Calculated properties

Crystal; Space group; Method; Result
Ca6Au5Bi; Cmmm; r²SCAN; "closest Ca–Au contact distance 3.11 angstrom; closest Ca–Bi contact distance 3.22 angstrom"
Ca2Ni3Pt; R-3m; r²SCAN; net spin magnetic moment including spin–orbit interaction 0.13 μB per formula unit
RbLiCu2(SO4)2(OH)·H2O; Cm; r²SCAN; "effective mass of holes in the b direction 33 mₑ; hole effective mass at 6° from [10−1] 37 mₑ"
TiPt7; I4/mmm; r²SCAN; "orbital-resolved DOS at EF for Ti 3d (eV⁻¹ per Ti atom) 0.31; orbital-resolved DOS at EF for Pt 5d (eV⁻¹ per Pt atom) 0.88"
F4La2Se; R-3m; r²SCAN; "elastic tensor component C11 185 GPa; elastic tensor component C12 93.3 GPa; elastic tensor component C13 45.3 GPa; elastic tensor component C33 166 GPa; elastic tensor component C44 35.2 GPa; elastic tensor component C14 7.6 GPa"
Fe2Pd6V; Fmmm; r²SCAN; net spin moment 0.6 Bohr magnetons per atom
Cu2Fe2Ge4O13; P21/m; r2SCAN+U; "band gap pressure coefficient 1.5 meV/GPa; calculated V(dE_g/dV) -0.13 eV; calculated derivative of the smallest direct gap with respect to ln V -0.13 eV; logarithmic derivative of the magnetic moment with respect to volume 0.02; K 87.1 GPa"
C16H24Cl4CuN2; C2; r2SCAN+rVV10; magnetisation μ0M 0.024 T